Calculated properties

With LAK ΔSCF on r²SCAN geometries, we obtain for the nearest metal to an H on metal at interstitial H (charge -1) in amorphous InGaZnO4 (cooled at 3 K/ps) (remark: not checked against measurements; a learned potential made the glass; without the cell's charged background, about 0.2 eV higher per unit of positive charge; most sites include a lasting rearrangement of the glass; most sites probably have a lower form) an In 3d binding energy minus its mean value in the defect-free film (averaged over 8 In sites) of -0.12 eV, an In 3d BE shift vs. the defect-free film's In mean (lowest of 8 In sites) of -0.38 eV, an In 3d core-level binding energy shift relative to the In average in the defect-free film (maximum over 8 sites where the atom is In) of 0.54 eV, a chemical shift of the In 3d binding energy with respect to its average in the defect-free film, averaged over the 3 In atoms bound to 4 O and 1 H of -0.21 eV and a chemical shift of the In 3d binding energy with respect to its average in the defect-free film, averaged over the 4 In atoms bound to 5 O and 1 H of -0.21 eV. With DFT-PBEsol, we obtain for the interface of fcc Ir(111) with overlying FeB-type TiSi(010) (listed from the bottom up, matched at 15:3 surface cells, strained by up to 1.3%, each crystal's close-packed rows turned from the last one's by 8°) (remark: the same calculation in r2SCAN missed its lab check; an idealized interface) an adhesion work of TiSi atop Ir of 4.82 J/m^2. Calculations on an O atom (bonded to 2 Ga; to 1 In and 2 Ga without the defect; 2.96 Å from the defect) at interstitial H (charge -1; as a hydroxyl; nearest metals Ga at 2.5 Å, In at 2.7 Å, Ga at 2.9 Å, In at 2.9 Å and Ga at 3.1 Å) in amorphous In-Ga-Zn oxide (In:Ga:Zn = 2:3:1) with DFT-r2SCAN (remark: not checked against measurements; a learned potential made the glass; metals trap two of the electrons, and in HSE06 such forms are almost never as stable as charge +1; without the cell's charged background, about 0.2 eV higher per unit of positive charge; with the core hole its sign may differ) yield an initial-state O 1s core-level binding energy shift relative to the O average in the defect-free film of -0.61 eV and a change in the atom's initial-state O 1s binding energy on introducing the defect of -0.12 eV. Calculations on 2H-MoTe2 (P63/mmc) with F on 6.25% of the Te sites (1.6×10²¹ cm⁻³) (bulk layered crystal, periodic array of neutral dopants, at the undoped r2SCAN+rVV10 lattice, site symmetry 3m, no spin-orbit coupling) with r²SCAN on r²SCAN+rVV10 geometries (remark: not checked against measurements; another form is close in energy, and other methods may prefer it) yield a doping-induced valence band edge shift (aligned at the host cores) of -0.100 eV, a spectral weight P_Km(k) of the valence band edge state of 83 %, a F character at the top of the valence band of 0.4 %, a VBM spin splitting (minority − majority) of 0.044 eV, a ΔE_CBM (doped minus undoped, host cores aligned) of 0.199 eV and a band-unfolding weight of the CBM state of 51 %. With binary-encounter-Bethe (BEB) theory on G0W0 levels//ωB97X-D3(BJ), we obtain for gaseous Mn(CO)3 (name: tricarbonylmanganese) (remark: not checked against measurements) a peak value of the total electron ionisation cross-section Q_ion of 13.9 Å² and an electron energy at the peak of the ionisation cross section of 94 eV. With harmonic transition-state theory on r²SCAN+rVV10//rev-vdW-DF2, we obtain for CCHCHCHCCHCHC* → CHCHCCHCHCHC* + C* on Pt(111) (remark: the same calculation in rev-vdW-DF2 missed its lab check on barriers) a log10 of the forward rate coefficient in s⁻¹ at 200 °C of -1.4, a log10 of the forward rate coefficient in s⁻¹ at 300 °C of 1.0, a log10 of the forward rate coefficient in s⁻¹ at 400 °C of 2.8 and a base-10 logarithm of the per-site reverse rate constant in s⁻¹ at 300 °C and unit coverages of -2.6. Calculations on the elementary reaction WO₂* → WO* + O* on Si-terminated WSi₂(112) (tetragonal phase) at a preadsorbed Si coverage of 16.9 nm⁻² (1.24 nm² cell) with rev-vdW-DF2 (remark: this method missed its lab check on clean surfaces' barriers; the surface itself rearranges; an adsorbed state may be short-lived; the layer has a lower arrangement that the search missed) yield an activation barrier relative to the adsorbed reactant of 0.02 eV. Calculations on h-BN-like GaN with 33.3% Lu substitution on the cation sublattice, layers constrained to be planar (clamped to the wurtzite phase's (0001) plane at +1% biaxial strain, one quasi-random Ga32Lu16N48 cell) with r²SCAN+rVV10 yield a mean net Bader charge of Ga of 1.65 e, a mean net Bader charge of Lu of 1.94 e and a mean net Bader charge of N of -1.75 e. With harmonic transition-state theory on rev-vdW-DF2, we obtain for the reaction Si2Cl6* → 2 SiCl3* on Ni/Si-terminated NiSi(111) precovered with 7.8 Ni per nm² (1.16 nm² cell) (remark: this method missed its lab check on clean surfaces' barriers; the path may rise further; only an estimate, as no saddle converged; may be too fast, as any rise to the separated fragments isn't counted) a log₁₀ of the surface reaction probability per collision from the gas phase at 300 °C of 0.0. With PBEsol on r²SCAN geometries, we obtain for the In_C defect in titanium carbide (Fm3̄m, no. 225) (rich limits set by the pure elements or spontaneous vacancies, ignoring other compounds) (remark: not checked against measurements) an In impurity formation energy in the Ti-rich limit, referenced to bulk In of 5.31 eV and an In impurity formation energy in the C-rich limit, referenced to bulk In of 5.98 eV. Calculations on the recoil ejection of Cl from the surface of reconstructed a-SiO₂ surface with free OH groups, further modified with 0.7 HCl per nm² (kick along the outward normal to the Cl atom, which has 1 Cl-Si bond to the surface and lies 0.33 Å below the highest atom, 1.45 nm² cell at 0 K, one trajectory after a recoil of 6.906 eV) with r²SCAN molecular dynamics (remark: a learned potential made the glass) yield a local moment μ_Cl (within atomic spheres, t = 104.74 fs) of 0.54 μB. Calculations on Ge-substituted BP (F-43m, 1.56% Ge occupancy on the P site, 6.7×10²⁰ cm⁻³) (periodic array of neutral dopants, at the undoped r2SCAN lattice, no spin-orbit coupling) with DFT-r2SCAN (remark: not checked against measurements) yield a VBM position above E_F of 0.215 eV and a conduction band minimum relative to the Fermi level of 1.533 eV. Calculations on the 11 non-hydroxyl O atoms (those within 4 Å of the defect) at interstitial H (charge -1; as a hydroxyl; nearest metals In at 2.7 Å, In at 2.8 Å, In at 2.8 Å, In at 3.0 Å and In at 3.0 Å) in non-crystalline In–Ga–Zn oxide with [In]:[Ga]:[Zn] = 10:1:1 with DFT-r2SCAN (remark: not checked against measurements; a learned potential made the glass; metals trap two of the electrons, and in HSE06 such forms are almost never as stable as charge +1; includes a lasting rearrangement of the glass; without the cell's charged background, about 0.2 eV higher per unit of positive charge) yield an initial-state ⟨E_B(defect) − E_B(no defect)⟩ for the O 1s level of the same atoms of -0.09 eV. With DFT (LDA), we obtain for polar o-Hf₀.₅Zr₀.₅O₂ co-doped with cation-site Y (3.12%) and anion-site F (1.56%) (stress-free, one quasi-random Zr16Hf15YO63F cell, uniform polarization reversal with the polar and spacer layers swapping roles) (remark: not checked against measurements) an energy offset of the reversed-polarization state from the starting state, without dopant migration of 16.8 meV per formula unit and a P_s along c (ΔP/2) of 55.1 μC cm⁻². Calculations on Sr-substituted polar orthorhombic Hf₀.₅Zr₀.₅O₂ with Sr on 3.12% of cation sites and 1.56% of the O sites vacant to compensate it ((001) film at +1% biaxial strain, one quasi-random Zr16Hf15SrO63 cell, uniform polarization reversal through the tetragonal structure) with r²SCAN+rVV10 (remark: this method missed its lab check; real films switch at far lower fields) yield an intrinsic coercive field from the maximum slope of the switching path, forward of 11.2 MV/cm and an intrinsic coercive field from the maximum slope of the switching path, backward of 7.9 MV/cm. With HSE06 (partly with r²SCAN force constants) + T-matrix and Boltzmann transport, we obtain for K on the Zn site in B4 zinc oxide (defects of charge -1 at 1×10²⁰ cm⁻³, no scattering by free electrons or holes, mean over crystal directions) (remark: the same calculation in r2SCAN missed its lab check on dopants that give free carriers; the defect's scattering is probably a little low) a κ_L (300 K, defect IFC perturbation only) of 32.3 W/(m K).